Simulation summary

YAlO3 [R32], Ca substituting for Y, 1 in 8 | DFT-PBEsol | net spin magnetization integrated over the cell: 0.993 Bohr magnetons | largest on-site spin moment: 0.054 Bohr magnetons
CoNiAl₂ [P4/mmm], neutral interstitial H atom, 32-atom simulation cell | DFT-PBE (remark: doubtful) | net spin magnetization integrated over the cell: 4.474 Bohr magnetons
L12 Fe3Pd [Pm-3m], neutral N interstitial, 32-atom cell | DFT-PBE (remark: doubtful) | net spin magnetization integrated over the cell: 65.24 Bohr magnetons
ferroelectric LiTaO₃ [R3c], neutral interstitial Li, 40-atom simulation cell | DFT (LDA) (remark: doubtful) | net spin magnetization integrated over the cell: 0.014 Bohr magnetons | largest on-site spin moment: 0.003 Bohr magnetons
Zn₂Mn₃O₈ [P6₃mc], neutral O vacancy (next to 3 Mn), 26-atom simulation cell | DFT-PBEsol | net spin magnetization integrated over the cell: 18 Bohr magnetons | largest on-site spin moment: 2.379 Bohr magnetons
SnGeSiN₄ [Imma], Al-on-Ge substitution, 1 out of 4 | DFT (LDA) (remark: doubtful: the moment doesn't fit the electron count, so bands are partly filled on this k-mesh) | net spin magnetization integrated over the cell: 0.686 Bohr magnetons | largest on-site spin moment: 0.093 Bohr magnetons
ordered W₀.₅Mo₀.₅STe [P3m1], Fe-on-W substitution, 1 out of 4 | vdW-DF-cx | net spin magnetization integrated over the cell: 2.068 Bohr magnetons | largest on-site spin moment: 1.929 Bohr magnetons
rhombohedral Al₄C₃, neutral Al vacancy (site 1 of 2), 28-atom simulation cell | DFT-PBEsol (remark: doubtful: the moment doesn't fit the electron count, so bands are partly filled on this k-mesh) | net spin magnetization integrated over the cell: 0.719 Bohr magnetons | largest on-site spin moment: 0.063 Bohr magnetons
SrSnO3 [Imma], In substituting for Sn, 1 in 6 | DFT-PBEsol (remark: doubtful) | net spin magnetization integrated over the cell: 0.232 Bohr magnetons | largest on-site spin moment: 0.022 Bohr magnetons
ordered Zr₀.₅Ti₀.₅S₁.₅Se₀.₅ [P3m1], Sb-on-S substitution (site 3 of 3), 1 out of 12 | PBE+D3(BJ) (remark: doubtful) | net spin magnetization integrated over the cell: 0.244 Bohr magnetons | largest on-site spin moment: 0.033 Bohr magnetons
ordered In₀.₇₅Ga₀.₂₅Se₀.₅S₀.₅ [P3m1], Sn-on-In substitution (next to 1 In and 3 S), 1 out of 12 | HSE03 (remark: doubtful) | net spin magnetization integrated over the cell: 0.496 Bohr magnetons | largest on-site spin moment: 0.056 Bohr magnetons
2H-MoS2 [P63/mmc], neutral Mo vacancy, 24-atom cell | DFT-HSE06 (remark: doubtful: the moment doesn't fit the electron count, so bands are partly filled on this k-mesh) | net spin magnetization integrated over the cell: 1.5 Bohr magnetons | largest on-site spin moment: 0.181 Bohr magnetons
Cs₂MnTe₂ [C2/c], Fe-on-Mn substitution, 1 out of 6 | r2SCAN+rVV10 | net spin magnetization integrated over the cell: 1 Bohr magnetons | largest on-site spin moment: 4.349 Bohr magnetons
MoSSe [P6̄m2], Sc-on-Mo substitution (next to 6 S), 1 out of 8 | r2SCAN+D3(BJ) (remark: doubtful) | net spin magnetization integrated over the cell: 0.932 Bohr magnetons
wurtzite CdS [P6₃mc], neutral interstitial Cd, 36-atom simulation cell | DFT-HSE06 (remark: doubtful) | net spin magnetization integrated over the cell: 0.000 Bohr magnetons
Tl₃SbS₃ [R3m], neutral Sb on the S site, 28-atom simulation cell | DFT-PBEsol (remark: doubtful) | net spin magnetization integrated over the cell: 0.324 Bohr magnetons | largest on-site spin moment: 0.060 Bohr magnetons
GaAlN2 [R-3m], neutral Al vacancy, 32-atom cell | DFT-PBEsol (remark: doubtful: the moment doesn't fit the electron count, so bands are partly filled on this k-mesh) | net spin magnetization integrated over the cell: 0.830 Bohr magnetons | largest on-site spin moment: 0.083 Bohr magnetons
delta-GaSe [P6₃mc], Si-on-Ga substitution (site 1 of 4), 4.17% Si substitution | rev-vdW-DF2 (remark: doubtful) | net spin magnetization integrated over the cell: 0.108 Bohr magnetons | largest on-site spin moment: 0.008 Bohr magnetons
In₂GaN₃ [P3m1], neutral In vacancy (site 1 of 4), 36-atom simulation cell | DFT-r2SCAN | net spin magnetization integrated over the cell: 3 Bohr magnetons | largest on-site spin moment: 0.521 Bohr magnetons
InGa3Te4 [P3m1], Cl substituting for Te (site 2 of 4), 25% Cl | r2SCAN+rVV10 (remark: doubtful: the moment doesn't fit the electron count, so bands are partly filled on this k-mesh) | net spin magnetization integrated over the cell: 0.755 Bohr magnetons | largest on-site spin moment: 0.187 Bohr magnetons
rock-salt PbTe [Fm3̄m], Al-on-Pb substitution, 1 out of 16 | DFT (LDA) (remark: doubtful: the moment doesn't fit the electron count, so bands are partly filled on this k-mesh) | net spin magnetization integrated over the cell: 0.719 Bohr magnetons | largest on-site spin moment: 0.213 Bohr magnetons
ordered Li₂S₀.₅Se₀.₅ [R3̄m], N-on-S substitution, 1 out of 4 | DFT-r2SCAN | net spin magnetization integrated over the cell: 1 Bohr magnetons | largest on-site spin moment: 0.280 Bohr magnetons
ordered MoS₀.₇₅Te₁.₂₅ [Pm], neutral interstitial Mo, 24-atom simulation cell | DFT (LDA) (remark: doubtful: the moment doesn't fit the electron count, so bands are partly filled on this k-mesh) | net spin magnetization integrated over the cell: 1.692 Bohr magnetons | largest on-site spin moment: 1.092 Bohr magnetons
gamma-LiV₂O₅, Mo-on-vanadium substitution (8-fold site), 1 out of 8 | DFT-r2SCAN | net spin magnetization integrated over the cell: 4.999 Bohr magnetons | largest on-site spin moment: 1.413 Bohr magnetons
BiAsO4 [P21/c], neutral H interstitial, 24-atom cell | mBJ | net spin magnetization integrated over the cell: 1 Bohr magnetons | largest on-site spin moment: 0.287 Bohr magnetons
Ga₅AlN₆ [R3], O-on-N substitution (site 4 of 4), 16.7% O substitution | r2SCANh (remark: doubtful) | net spin magnetization integrated over the cell: 0.111 Bohr magnetons | largest on-site spin moment: 0.013 Bohr magnetons
chalcopyrite MgSiN2 [I-42d], neutral N vacancy, 32-atom cell | DFT-PBE | net spin magnetization integrated over the cell: 0.986 Bohr magnetons | largest on-site spin moment: 0.249 Bohr magnetons
rutile TiO₂ [P4₂/mnm], neutral Ti vacancy, 24-atom simulation cell | DFT-r2SCAN | net spin magnetization integrated over the cell: 4 Bohr magnetons
MgZn₅S₄Te₂ [P3m1], N-on-S substitution (site 1 of 4), 25% N substitution | PBEsol+U (remark: doubtful: the moment doesn't fit the electron count, so bands are partly filled on this k-mesh) | net spin magnetization integrated over the cell: 0.640 Bohr magnetons | largest on-site spin moment: 0.446 Bohr magnetons
ordered Ga₀.₅Al₀.₅P₀.₂₅As₀.₇₅ [P3m1], Te-on-As substitution (next to 3 Al and 1 Ga), 16.7% Te substitution | DFT (LDA) (remark: doubtful) | net spin magnetization integrated over the cell: 0.000 Bohr magnetons | largest on-site spin moment: 0.000 Bohr magnetons
ordered Mg₂Si₀.₅Ge₀.₅ [R3̄m], neutral Si vacancy, biaxial ε∥ = +1.6% in (0001) ({111} in cubic indices), 24 atoms/cell | DFT-PBE (remark: doubtful: the moment doesn't fit the electron count, so bands are partly filled on this k-mesh) | net spin magnetization integrated over the cell: 0.631 Bohr magnetons | largest on-site spin moment: 0.016 Bohr magnetons
beta-Si₃N₄, S-on-N substitution (site 1 of 2), 1 out of 24 | DFT-PBEsol | net spin magnetization integrated over the cell: 1 Bohr magnetons | largest on-site spin moment: 0.026 Bohr magnetons